DFT results

Crystal; System; Theory; Remark; Added area-specific resistance vs. the undoped boundary [fΩ m²]; Area-normalized resistance [fΩ m²]; Electron reflection coefficient R (mean) [%]; Area-normalised Landauer conductance, G/A [×10¹⁵ S/m²]
Ru solute at the fcc Ir Σ3 (112)[1-10] STGB; solute in place of Ir, solute density per area 2.76 nm⁻²; r2SCAN + Landauer transport; "this method missed its lab check on pure metals' clean boundaries; the solute hardly binds there; the solute's site lies off the boundary plane; may not be converged"; 0.024; 0.598; 54.5; 0.9100
Ni at the (10-13)[1-210] symmetric tilt grain boundary in hcp Ru; substituting for Ru, 1.5 solute atoms per nm²; LAK + Landauer transport; "the same calculation in r2SCAN missed its lab check on pure metals' clean boundaries; may not be converged"; 0.027; 0.345; 38.0; 1.100
C solute at the Σ19(331)[1-10] STGB in fcc Cu; interstitial solute, 0.9×10¹⁴ atoms/cm²; PBEsol + Landauer transport; "the same calculation in r2SCAN missed its lab check on pure metals' clean boundaries; may not be converged"; 0.045; 0.297; 25.6; 0.8611